Simulation summary

Formula; System; Theory; Remark; Result
amorphous Al2O3 with 7.2 OH per 100 Å² of surface; "reaction Ru(tmm)(CO)3 → Ru(tmm)(CO)2* + CO (Ru(tmm)(CO)3 = tricarbonyl(trimethylenemethane)ruthenium) at a full inhibitor layer of bis(dimethylamino)dimethylsilane (bound by SiMe2(NMe2)2 + H* → SiC4H12N* + C2H7N; 1.8 per nm²), less one molecule per cell,, 1.11 nm² supercell, gas pressure 10 Pa"; transition-state theory on optB88-vdW//r2SCAN+rVV10; "not checked against measurements; one patch of a glass that a learned potential made; the slab has a lower form; with estimated vibrations"; "Arrhenius activation energy of desorption of the gaseous product (250 °C) 0.35 eV; log10 of the rate constant of desorption of the gaseous product in s⁻¹ (250 °C) 11.2"
amorphous SiO2 with 4.1 OH per 100 Å² of surface; reaction O-H* + Ru(EtCp)(dmpd) → O-Ru(EtCp)* + Hdmpd (Ru(EtCp)(dmpd) = (2,4-dimethylpentadienyl)(ethylcyclopentadienyl)ruthenium), 1.45 nm² supercell, gas pressure 10 Pa; transition-state theory on optB88-vdW//r2SCAN+rVV10; "not checked against measurements; one patch of a glass that a learned potential made; the slab has a lower form"; "Arrhenius activation energy of desorption of the gaseous product (250 °C) 1.76 eV; log10 of the rate constant of desorption of the gaseous product in s⁻¹ (250 °C) 2.7"
amorphous MoO3, OH coverage 4.1 nm⁻² (native MoOx model); reaction O-H* + Ru(EtCp)2 → O-Ru(EtCp)* + EtCpH (Ru(EtCp)2 = bis(ethylcyclopentadienyl)ruthenium), 1.46 nm² supercell, gas pressure 10 Pa; transition-state theory on r2SCAN+rVV10; "not checked against measurements; one patch of a glass that a learned potential made"; "Arrhenius activation energy of desorption of the gaseous product (250 °C) 1.03 eV; log10 of the prefactor of desorption of the gaseous product in s⁻¹ (250 °C) 18.7; log10 of the rate constant of desorption of the gaseous product in s⁻¹ (250 °C) 8.8"
amorphous Si3N4 with 4.3 NH2 and 4.3 NH per nm²; "reaction C7H5O2* + H* → PhCOOH at a full inhibitor layer of benzoic acid (bound by PhCOOH + NH2* → C7H5O2* + NH3; 4.3 per nm²), 1.16 nm² cell"; transition-state theory on r2SCAN+rVV10; "this method missed its lab check on layers' densities and losses; its edge-sharing tetrahedra may be unusually reactive; one patch of a glass that a learned potential made; other bonds change too; the slab has a lower form"; "Arrhenius activation energy of desorption of the gaseous product (250 °C) 1.01 eV; log10 of the prefactor of desorption of the gaseous product in s⁻¹ (250 °C) 18.0; log10 of the rate constant of desorption of the gaseous product in s⁻¹ (250 °C) 8.3"
amorphous HfO2 with 6.7 OH per 100 Å² of surface; "reaction Ru(tmm)(CO)3 → Ru(tmm)(CO)2* + CO (Ru(tmm)(CO)3 = tricarbonyl(trimethylenemethane)ruthenium) at a full inhibitor layer of bis(dimethylamino)dimethylsilane (bound by SiMe2(NMe2)2 + H* → SiC4H12N* + C2H7N; 1.7 per nm²), less one molecule per cell,, 1.19 nm² supercell, gas pressure 10 Pa"; transition-state theory on r2SCAN+rVV10; "not checked against measurements; one patch of a glass that a learned potential made; with estimated vibrations"; "Arrhenius activation energy of desorption of the gaseous product (250 °C) 0.48 eV; log10 of the prefactor of desorption of the gaseous product in s⁻¹ (250 °C) 13.9; log10 of the rate constant of desorption of the gaseous product in s⁻¹ (250 °C) 9.2"
amorphous TiO2 with 4.1 OH per nm²; reaction O-H* + HfCp2Me2 → O-Hf(C5H5)2Me* + CH4 (HfCp2Me2 = bis(cyclopentadienyl)dimethylhafnium), 1.46 nm² cell, gas at 10 Pa; transition-state theory on rev-vdW-DF2//r2SCAN+rVV10; "not checked against measurements; one patch of a glass that a learned potential made"; "Arrhenius activation energy of desorption of the gaseous product (250 °C) 0.12 eV; log10 of the rate constant of desorption of the gaseous product in s⁻¹ (250 °C) 11.8"